DFT results

| formula | symmetry | system | theory | remark | result | measured |
|---|---|---|---|---|---|---|
| low-density amorphous structure of InGaZnO4 at 4.75 grams per cubic centimetre | - | O atom (bonded to 2 In and 1 Ga; 3.85 Å from the defect) at an O vacancy with one H 4.1 Å away (charge +1; as H on metal; the missing O was bonded to 2 Ga and 1 Zn; the metals nearest to the vacant site are Zn at 2.0 Å, Ga at 2.5 Å, Ga at 3.3 Å, In at 3.6 Å and In at 3.7 Å) | HSE06 on r2SCAN geometries | such values missed their lab check; a learned potential made the glass; includes a lasting rearrangement of the glass | ¹⁷O quadrupolar coupling constant C_Q 4.79 MHz | - |
| bare m-ZrO2(-111) surface | - | etch step *OH + *OH → *O + H2O(g) (H2O forming from OH and a neighbouring OH; once the site has reacted with 2 HF), simulation cell with a 1.33 nm² cross-section parallel to the surface | ωB97M-V//r2SCAN+rVV10 | not checked against measurements; the initial surface may have a lower form | reaction energy to the separated products 2.95 eV; ΔE_rxn (to adsorbed products) 1.11 eV | - |
| CH2OH adsorbed on Mo(110) precovered with 8.0 O per nm² | - | 1.12 nm² cell | rev-vdW-DF2 | - | closest C(ads)–Mo(surf) contact 2.29 Å; closest O(ads)–Mo(surf) contact 2.27 Å; max. C-H bond length (adsorbate) 1.11 Å; intra-adsorbate C–O bond length 1.47 Å; intra-adsorbate O–H bond length 0.97 Å | - |
| HfO2/SiO2 on s-Si0.5Ge0.5(001) (pseudomorphic to Si) | - | O atom (bonded to 2 Si at 1.64 to 1.65 Å with an angle of 167°; 2.6 Å into the amorphous SiO2 from the Si0.5Ge0.5/SiO2 interface at the channel's lower face) in a stack | PBEsol ΔSCF on HSE06 geometries | atoms' shifts narrowly missed their lab check; one small model of the interface; the alloy is an ordered stand-in | O 1s binding energy minus its mean inside the amorphous SiO2 on the top side of the channel 0.12 eV; oxygen 1s chemical shift excluding final-state screening, referred to the average photoemission line inside the amorphous SiO2 on the upper surface of the channel 0.31 eV; screening contribution to the O 1s binding-energy shift, referenced to the average inside the amorphous SiO2 on top of the channel -0.19 eV | - |
| pristine Pt(111) | - | surface Pt atom (bonded to 9 Pt, and to Cl of the adsorbate; level with the adsorbate-free surface's top heavy atom; one of 4 alike) beside the adsorbed product of the step TaCl5 → TaCl4* + Cl*, adsorption density 0.94 nm⁻² | PBEsol ΔSCF on r2SCAN+rVV10 geometries | its lab check passed, but had no case like this; the program warned about the relaxation's electronic state; the product may have lower forms | Pt 4f7/2 core-level binding energy (CLBE, Fermi-level reference, aligned to one measured peak) 70.97 eV; Pt 4f7/2 BE shift from the substrate signal -0.09 eV | - |
| amorphous In-Ga-Zn oxide (In:Ga:Zn = 1:3:2) | - | Ga atom (with a share of the trapped electrons; neighbours O at 1.87, 1.94 and 1.98 Å; nearest metal In at 2.69 Å; 2.42 Å from the defect) at interstitial H (charge -1; as a hydroxyl; nearest metals Ga at 2.4 Å, Ga at 2.7 Å, Ga at 2.7 Å, Zn at 2.7 Å and Zn at 2.7 Å) | r2SCAN meta-GGA | such values missed their lab check; a learned potential made the glass; metals trap two of the electrons, and in HSE06 such forms are almost never as stable as charge +1; includes a lasting rearrangement of the glass | ⁷¹Ga quadrupolar coupling constant C_Q -30.7 MHz; EFG asymmetry parameter η 0.32 | - |
| O vacancy with added S near the interface of orthorhombic Hf0.5Zr0.5O2(100) on amorphous SiO2 | - | at a depth of 0.7 Å in orthorhombic Hf0.5Zr0.5O2, measured from interface 1 | HISS | one site in one model; a metastable level in HSE06; includes a wider rearrangement of the stack; the same calculation in HSE06 missed its lab check | (+4/+3) charge transition level above the VBM of orthorhombic Hf0.5Zr0.5O2 2.77 eV; (+3/+2) charge transition level above the VBM of orthorhombic Hf0.5Zr0.5O2 1.87 eV | - |
| hydrogen-passivated silicon (111) surface | - | reaction SnCl2(g) + H* → SnHCl2* (insertion in a surface bond) at a surface Si atom, calculated in a cell of 1.15 square nanometers | rev-vdW-DF2//r2SCAN+rVV10 | not checked against measurements | adsorption energy prior to reaction (negative values indicate binding) -0.47 eV; reaction energy relative to the separated reactants -0.28 eV | - |
| acetylacetone (enol) adsorbed on fluorinated MgO(111), with 13.1 bridging F per nm² | - | not dissociated, surface concentration 1.09E14 cm-2 | rev-vdW-DF2//r2SCAN+rVV10 | not checked against measurements | adsorption energy, negative when adsorption is favourable -0.39 eV | - |
| hydroxylated α-cristobalite SiO2(101) (single silanols, 4.9 OH/nm²) | - | reaction In-O-H* + SiMe3(NMe2) → In-O-SiMe3* + HNMe2 (next cycle's ligand exchange; following O-H* + InMe3 → O-InMe2* + CH4 and then O-InMe2* + H2O → O-InMe(OH)* + CH4 and then O-InMe(OH)* + H2O → O-In(OH)2* + CH4; the grafted In is bonded to one O and one OH of the surface), calculated in a cell of 1.63 square nanometers | HSE06-D3(BJ)//r2SCAN+rVV10 | r2SCAN+rVV10 missed its lab check on barriers; a higher saddle may lie on the way; a lower path may exist; the saddle covers only a later part of the step; the saddle covers only part of the step; the starting surface has a lower form | ΔE‡_rev (adsorbed products → TS) 1.51 eV | - |
| tetragonal rutile tin dioxide | - | Cr_Sn, total spin moment of 1 μB in the +1 charge state and 2 μB in the 0 charge state | DD-r2SCAN + one-dimensional multiphonon theory with HSE06 coupling | the spin is unsure; other routes probably dominate; such values missed their lab check badly, and real capture can be far faster | hole capture cross-section σ_p at 300 K via direct multiphonon emission, defect charge q = 0 before capture 4.7e-18 cm² | - |
| tungsten | Im-3m | Ir randomly substituted for W, 3.0 defects per 100 lattice sites | r2SCAN on PBEsol geometries | - | density of states at the Fermi level 0.52 states/(eV atom) | - |
| reaction Si2H6* → 2 SiH3* on Rh(111) precovered with 2.5 Me-amd per nm² | - | 1.57 nm² cell, Me-amd: N,N'-dimethylacetamidinate | optB88-vdW//rev-vdW-DF2 | not checked against measurements; it may split as it lands; a bond is so stretched that an adsorbate may be little more than its pieces | reaction energy E_rxn, non-interacting separate adsorbates -4.01 eV | - |
| nickel(243) slab | Fm-3m | vicinal to (111), no surface reconstruction | RPBE on rescaled PBEsol geometries | not checked against measurements | E_surf 1.95 J/m2 | Ni (Fm-3m): mean surface energy 1.81 J/m² (solid-vapor, at the melting point) |
| (11-20) 4H-SiC with a nitrided SiO2 dielectric | - | added C atom (bonded to 4 C at 1.65 to 1.71 Å; 3.7 Å into the 4H-SiC from the interface) at C on Si's site (charge 0; 3.7 Å into the 4H-SiC from the interface) in a stack | HSE06 ΔSCF | atoms' shifts narrowly missed their lab check; one small model of the interface | C 1s CLS vs. the mean BE inside defect-free 4H-SiC 3.59 eV | - |
| gas-phase oxidative addition WCp2 + GeH4 → WH(GeH3)Cp2 | - | - | r2SCAN-D4//ωB97X-D3(BJ) | the same calculation in ωB97M-V missed its lab check on transition metals' reaction enthalpies; strong spin-orbit coupling is left out | heat of reaction ΔH at 298 K -191.1 kJ mol⁻¹ | - |
| an extra Ir atom in amorphous Ga2O3 | - | charge 0, mean over cells' lowest sites | r2SCAN meta-GGA | this method missed its lab check; a learned potential made the glass; charge or spin leaves the guest in some cells | distance from Ir to its nearest neighbor 1.94 Å | - |
| aminated monoclinic HfO2(001), with 3.8 bridging NH2 and 3.8 bridging OH per nm² | - | F atom (bonded to Si; one of 2 alike) of intact adsorbed SiF4, coverage 0.95 per nm² | HSE06 ΔSCF on r2SCAN+rVV10 geometries | its lab check passed, but had no case like this; the surface is metastable, as it has a lower form | binding energy E_b of the fluorine 1s level with respect to the vacuum level of the surface without adsorbates (calibrated to one measured line) 689.90 eV | - |
| amorphous ternary oxide containing indium and gallium in a mole ratio of 3 to 1 | - | H atom (of a hydroxyl; nearest O at 0.971 and 2.57 Å; its O has In at 2.18 Å (which has 6 O), In at 2.20 Å (5 O), In at 2.33 Å (6 O)) at interstitial H (charge +1; as a hydroxyl; nearest metals In at 2.7 Å, In at 2.7 Å, In at 2.8 Å, Ga at 3.1 Å and In at 3.5 Å) | LAK on r2SCAN geometries | such values missed their lab check, which had only other elements; a learned potential made the glass | NQCC C_Q for ²H 0.286 MHz; EFG asymmetry parameter η 0.02 | - |
| GaN (000-1) face covered with adsorbed hydrogen | - | neutral Ca atom on Ga's site, H-covered to 0.75 monolayer, 1.05 nm² periodic surface cell | rev-vdW-DF2//r2SCAN+rVV10 | r2SCAN+rVV10 missed its lab check; includes a rearrangement of the surface; may include the trapping of the dopant's carrier; the polar slab has an unscreened field | segregation energy from the sixth to the fourth atomic layer, negative if favourable -0.16 eV | - |
| Cl* on Ir(111) with 3.9 pre-adsorbed N* per nm² | - | 1.03 nm² of surface per periodic cell | rev-vdW-DF2 | this method missed its lab check on clean surfaces | surface binding energy of the adsorbate, E_b (negative if bound) -2.87 eV; ΔΔE_ads vs. clean surface (positive = weaker binding) 0.35 eV | - |
| gas-phase dissociative ionization e⁻ + YCl2(NMe2) → YCl(NMe2)⁺ + Cl + 2 e⁻ | - | - | ωB97M-V//ωB97X-D3(BJ) | not checked against measurements | thermochemical threshold at 0 K 11.16 eV | - |
| 3C-SiC(001)-2×1 with the rest of the surface covered by H | - | reaction H(g) + NH2* → NH* + H2(g) (abstraction by a radical) at a surface Si atom, H adsorbed on a neighbouring Si atom, 1.52 nm² slab cell | RPBE//r2SCAN+rVV10 | r2SCAN+rVV10 missed its lab check on barriers; an electron probably moves on adsorption; the surface has already gained unpaired spins | E_a from the adsorbed state 0.92 eV | - |
| amorphous mixed oxide of indium, gallium and zinc in the atomic proportions 2:1:2 | - | O atom (bonded to 1 In, 1 Ga and 2 Zn; 3.11 Å from the defect) at an O vacancy (charge +2; the missing O was bonded to 2 In and 1 Ga; nearest metals Ga at 2.0 Å, In at 2.2 Å, In at 2.5 Å, Ga at 3.3 Å and Zn at 3.6 Å) | r2SCAN meta-GGA | such values missed their lab check; a learned potential made the glass; includes a lasting rearrangement of the glass | ¹⁷O quadrupolar coupling constant C_Q 2.11 MHz; EFG asymmetry parameter η 0.80 | - |